Computed values

PBE0@PBE predicts that the Ga₂AlAs₃ (100) surface [Imm2, no. 44] (d_slab = 10.2 Å) has a theoretical band gap of 2.21 eV. LDA predicts that CsKPO₃F [Pnma, no. 62] (remark: doubtful: it includes the strain energy of another functional's geometry) has a formation energy of -2.68 eV/atom. r²SCAN predicts that MgMnMo₂N₄ [P3̄m1, no. 164] has a formation energy of -0.77 eV/atom. r²SCAN predicts that the Si₅CGe₄ (112̄0) surface [R3m, no. 160] (d_slab = 7.5 Å) has a work function of 5.02 eV. GGA-PBEsol gives a neutral Si interstitial (Siᵢ) in FeB-type zirconium monosilicide (32-atom supercell, Si-rich conditions) a formation energy of 3.98 eV. GGA-PBEsol predicts that the (11-20) surface of Co3Ge2 [P-6m2] (5.8 Å film) has a surface energy of 1.73 J/m2. GGA-PBE predicts that the In₂GaAl₂P₅ (112̄0) surface [R3m, no. 160] (d_slab = 8.0 Å) (remark: doubtful: it includes the strain energy of another functional's geometry) has a surface energy of 0.68 J/m2. GGA-PBE predicts that a S atom occupying an I lattice site (S_{I}) (site 2 of 2) in Cs₂SnBr₃I₃ [Fmm2, no. 42] (dopant: S, 16.7%) has a lattice constant a of 11.27 Å, a lattice constant b of 12.16 Å, a lattice constant c of 11.45 Å, a mean distance from the doped site to its nearest neighbour of 2.411 Å and a change in volume per atom of -2.048 %. GGA-PBEsol predicts that MgZn₂O₃ [Cm, no. 8] has a formation energy of -1.89 eV/atom. MACE-MPA-0 (machine-learned potential) gives YCoNi₄ [Cmmm, no. 65] a shear modulus (Hill average) of 69.74 GPa, a Young's modulus (Hill average) of 180.2 GPa, a highest zone-centre vibration of the computed cell of 283.9 cm⁻¹, an energy of mixing from YNi5 and YCo5 in the P6/mmm structure of 15.32 meV/atom, a Poisson's ratio (Hill average) of 0.292 and a longitudinal speed of sound in a polycrystal of 5.546 km/s. GGA-PBEsol gives BaCaF₄ [R3̄m, no. 166] a theoretical smallest direct gap of 6.587 eV. LDA predicts that a P atom occupying a Se lattice site (P_{Se}) in InGa₃SeS₃ [P3m1, no. 156] (1 in every 4 substituted) (remark: doubtful) has a theoretical widest gap near the Fermi level of 0.364 eV. r2SCAN+D3(BJ) predicts that a 2D sheet of NaTiWO₄ [P3m1, no. 156] (1L) (remark: doubtful) has a work function of 6.79 eV. r2SCAN+rVV10 predicts that Sn₃PtSe₈ [P3̄m1, no. 164] has a lattice constant a of 3.797 Å and a lattice constant c of 24.04 Å. r²SCAN gives a (110) film of Al (about 10 Å thick) a density of states within about 0.2 eV of the Fermi level of 0.476 states/eV per atom. LDA predicts that SnC (tin monocarbide) [P6₃mc, no. 186] has a theoretical widest gap near the Fermi level of 1.708 eV and a theoretical gap between filled and empty levels of 1.708 eV.